GGA-PBE predicts that Cu has a mean density of states in a window of roughly ±0.2 eV centred on E$_{F}$ of 0.307 states/eV per atom and an average v$_{F}$ of 10.76 10⁵ m/s.
GGA-PBEsol gives Mn3AuZn2 (space group Cmmm) (+1.6% uniaxial strain along [001], other dimensions held) a mean density of states in a window of roughly ±0.2 eV centred on E$_{F}$ of 0.857 states/eV per atom, a spin polarisation near the Fermi level of -58.16 %, a maximum local spin moment of 3.193 μ_B, a ΔE vs. the undeformed cell of 1.856 meV/atom and a longitudinal stress in uniaxial tension (+) or compression (−) of 2.843 GPa.
GGA-PBEsol predicts that LiAlPtSn (space group F$\bar{4}$3m) (constrained to the LiMgPtSn lattice) has a mean density of states in a window of roughly ±0.2 eV centred on E$_{F}$ of 0.253 states/eV per atom, an average v$_{F}$ of 7.235 10⁵ m/s, an arithmetic mean of the Voigt and Reuss shear moduli of 17.37 GPa, a Young's modulus (Voigt–Reuss–Hill average) of 49.07 GPa, a C$_{11}$ of 107.9 GPa and a C$_{12}$ of 86.01 GPa.
LDA (VWN) predicts that SnSSe (space group R3m) (constrained to the WSSe lattice) has a mean density of states in a window of roughly ±0.2 eV centred on E$_{F}$ of 0.589 states/eV per atom and an average v$_{F}$ of 7.230 10⁵ m/s.
optB88-vdW gives TiS2 (space group P-3m1) a mean density of states in a window of roughly ±0.2 eV centred on E$_{F}$ of 0.118 states/eV per atom.
GGA-PBEsol gives B2 NiMn (space group Pm$\bar{3}$m) a mean density of states in a window of roughly ±0.2 eV centred on E$_{F}$ of 0.796 states/eV per atom, an average v$_{F}$ of 3.216 10⁵ m/s, a spin polarisation near the Fermi level of -63.87 % and a maximum local spin moment of 3.334 μ_B.
r2SCAN meta-GGA gives Ni$_{3}$Cu (space group Pmmm) a mean density of states in a window of roughly ±0.2 eV centred on E$_{F}$ of 1.067 states/eV per atom, an average v$_{F}$ of 2.485 10⁵ m/s, a spin polarisation near the Fermi level of -69.95 % and a maximum local spin moment of 0.702 μ_B.
AM05 gives PbZnTe$_{2}$ (space group R$\bar{3}$m) a mean density of states in a window of roughly ±0.2 eV centred on E$_{F}$ of 0.151 states/eV per atom and an average v$_{F}$ of 5.785 10⁵ m/s.
GGA-PBEsol gives Zn$_{3}$P$_{2}$ (space group Pn$\bar{3}$m) a mean density of states in a window of roughly ±0.2 eV centred on E$_{F}$ of 0.135 states/eV per atom.
WC predicts that PdHgPb$_{4}$ (space group I422) has a mean density of states in a window of roughly ±0.2 eV centred on E$_{F}$ of 0.409 states/eV per atom.
GGA-PBE predicts that HfZrCrN$_{3}$ (space group Imm2) (under 6 GPa) (remark: doubtful) has a mean density of states in a window of roughly ±0.2 eV centred on E$_{F}$ of 0.416 states/eV per atom.
SCAN predicts that LaAgSb2 (space group P4/nmm) (+2.4% biaxial strain in the (100) plane) has a mean density of states in a window of roughly ±0.2 eV centred on E$_{F}$ of 0.201 states/eV per atom.
PBE+U predicts that InCu$_{3}$O$_{2}$ (space group R$\bar{3}$m) has a mean density of states in a window of roughly ±0.2 eV centred on E$_{F}$ of 0.069 states/eV per atom.
DFT-LDA predicts that RbAgF$_{3}$ (space group Pm$\bar{3}$m) (+1% uniaxial deformation along [111]) has a mean density of states in a window of roughly ±0.2 eV centred on E$_{F}$ of 0.257 states/eV per atom, a ΔE vs. the undeformed cell of 0.221 meV/atom and a longitudinal stress in uniaxial tension (+) or compression (−) of 0.424 GPa.
PBE+D3(BJ) gives SrAu2 (space group P6/mmm) (-1.5% biaxial strain in the (0001) plane, other dimensions held) a mean density of states in a window of roughly ±0.2 eV centred on E$_{F}$ of 0.323 states/eV per atom, an average v$_{F}$ of 8.059 10⁵ m/s, a ΔE vs. the undeformed cell of 7.766 meV/atom and an avg. in-plane stress (+ = tension) of -3.455 GPa.
PW91 predicts that Ag$_{2}$P (space group P6/mmm) has a mean density of states in a window of roughly ±0.2 eV centred on E$_{F}$ of 0.387 states/eV per atom and an average v$_{F}$ of 7.470 10⁵ m/s.
GGA-PBE gives Pd$_{2}$Ir$_{2}$GeSi (space group P$\bar{6}$m2) a mean density of states in a window of roughly ±0.2 eV centred on E$_{F}$ of 0.501 states/eV per atom.
PBEsol+D3(BJ) gives body-centered cubic Al a mean density of states in a window of roughly ±0.2 eV centred on E$_{F}$ of 0.406 states/eV per atom and a total energy with respect to the P63/mmc structure of 89.49 meV/atom.
GFN1-xTB (tight binding) predicts that Ge$_{7}$Si (space group R3) has a mean density of states in a window of roughly ±0.2 eV centred on E$_{F}$ of 0.143 states/eV per atom.
GGA-PBE gives HfTi$_{3}$N$_{4}$ (space group P4/mmm) a mean density of states in a window of roughly ±0.2 eV centred on E$_{F}$ of 0.425 states/eV per atom.
DFT-LDA predicts that SrCaRe$_{2}$Bi$_{4}$ (space group P4mm) has a mean density of states in a window of roughly ±0.2 eV centred on E$_{F}$ of 0.711 states/eV per atom.
GGA-PBE predicts that SiGe$_{2}$C (space group P3m1) has a mean density of states in a window of roughly ±0.2 eV centred on E$_{F}$ of 0.424 states/eV per atom and an average v$_{F}$ of 7.307 10⁵ m/s.
DFT-LDA predicts that VCo$_{2}$Sn (space group Fm$\bar{3}$m) has a mean density of states in a window of roughly ±0.2 eV centred on E$_{F}$ of 1.362 states/eV per atom, an average v$_{F}$ of 1.442 10⁵ m/s, a spin polarisation near the Fermi level of 20.76 % and a maximum local spin moment of 0.891 μ_B.
GGA-PBEsol predicts that Ba2HfRuO6 (space group Fm-3m) has a mean density of states in a window of roughly ±0.2 eV centred on E$_{F}$ of 0.276 states/eV per atom, a spin polarisation near the Fermi level of -92.43 % and a maximum local spin moment of 1.359 μ_B.